First-principles data

capacitor at V = 0 (film: wurtzite Ga$_{0.67}$Sc$_{0.33}$N (0001), both electrodes: CoSi$_2$ (111) with Si termination), 8 cation planes thick, ordered alloy with zigzag chains of the rarer cation, fluorite-type CoSi2 strained to fit the film, abrupt single-domain model, at the interface that the polarization points away from | r2SCAN+rVV10 (remark: not checked against measurements) | surface density of contacts between the film's N and the electrode's Si: 8.2 per nm² | minimum distance between N in the film and Si in the electrode: 1.80 angstrom | mean interfacial bond length between film N and electrode Si: 1.83 angstrom | surface density of contacts between the film's N and the electrode's Co: 3.5 per nm² | minimum distance between N in the film and Co in the electrode: 2.08 angstrom | mean interfacial bond length between film N and electrode Co: 2.19 angstrom